DFT results

* Hf4S5Te3 (Pm), Se substituting for Te (site 3 of 3), 1 in 6: rVV10 lattice constant a 6.522 angstrom, unit-cell edge length b 3.778 angstrom, unit-cell parameter c 12.70 angstrom, ⟨d_NN⟩ (dopant site, 3-fold coordination) 2.727 angstrom, relative change in volume per atom -1.177 %
* ordered Zr0.5Ti0.5Sb (P21): HSE06 theoretical VBM–CBM gap 0.00 eV
* ZnNbF6 (P312), neutral Ar_i center, 24-site supercell, all Δμ = 0 relative to the elemental phases: r2SCAN formation energy E_f 2.60 eV
* BaSnNb2O8 (C2/m), (110) surface, 10.0 Å film: LDA (remark: doubtful: it includes the strain energy of another functional's geometry) surface formation energy 0.83 J/m2
* CrRh3, film with its surfaces parallel to the (100) planes, approximately 8 Å thick, with Ga on the outermost Cr sites: r2SCAN net magnetization 0.18 μB/atom
* RbK2P(110) (Fm-3m), 14.0 Å thin film: HISS IP 2.69 eV
* Lu5ScAl2N (I4mm): PBEsol bulk modulus 76 GPa
* thallium hexafluorogermanate(11-20) (P-3m1), 5.8 Å thin film: HSE06 IP 8.16 eV
* Ni12Sn3Sb (P4/mmm), Mn_Ni center (site 2 of 5), doped with 8.33% manganese: r2SCAN lattice constant a 3.728 angstrom, unit-cell parameter c 14.72 angstrom, ⟨d_NN⟩ (dopant site, 12-fold coordination) 2.634 angstrom, relative change in volume per atom 1.980 %
* MnCo2Sn (P4/mmm), neutral Mn vacancy, 32-atom cell, from the pure elements: r2SCAN+rVV10 (remark: doubtful: it includes the strain energy of another functional's geometry) formation energy E_f 3.33 eV
* Sc2ZrN3(10-10) (P-3m1), 11.0 Å thin film: MS1 theoretical VBM–CBM gap 0.00 eV
* CdHg2ZnTe4 (P-42m), Ga substituting for Zn, 1 in 4: HSE06 (remark: doubtful: it includes the strain energy of another functional's geometry) energy of substitution 0.89 eV
* Pt2Fe3Si2 (C2/m): PBEsol atomic volume 12.4 Å³ per atom
* TiBiSe2 (P-6m2), neutral Ti_Bi center, periodic cell with 36 atoms: PBEsol (remark: doubtful) total spin moment per cell 4.097 μ_B
* Fe5Co (P-3m1), (11-20) surface, 4.0 Å film: PBEsol+SOC surface formation energy 2.74 J/m2
* Fe6CoGe (R-3m), neutral B_i center, 32-site supercell, all Δμ = 0 relative to the elemental phases: PBEsol formation energy E_f 1.01 eV
* PtCu4(110) (I4/mmm), 7.7 Å thin film: HSE06 E_vac − E_F 4.74 eV
* Cs2KRbSe6 (Cm): optPBE-vdW atomic volume 36.2 Å³ per atom
* YNi2Cu(11-20) (R-3m), 8.1 Å thin film: PBEsol theoretical VBM–CBM gap 0.00 eV
* BiLaO3 (R3c): DD-RSH-CAM theoretical VBM–CBM gap 5.16 eV
* Zr2Ni7(001) (C2/m), 6.0 Å thin film: LDA (remark: doubtful: it includes the strain energy of another functional's geometry) surface formation energy 2.69 J/m2
* ordered Hf0.5Ti1.5P(100) (I4mm), 7.2 Å thin film: SCAN+rVV10 density of states within about 0.2 eV of the Fermi energy 0.989 states/eV per atom
* Mn5Ni (P-62m), Al substituting for Ni, 16.7% Al: HSE06 density of states within about 0.4 eV of the Fermi energy 0.724 states/eV per atom
* Ti2InN (P63/mmc), Sn substituting for In, 1 in 8: optB88-vdW density of states within about 0.4 eV of the Fermi energy 0.555 states/eV per atom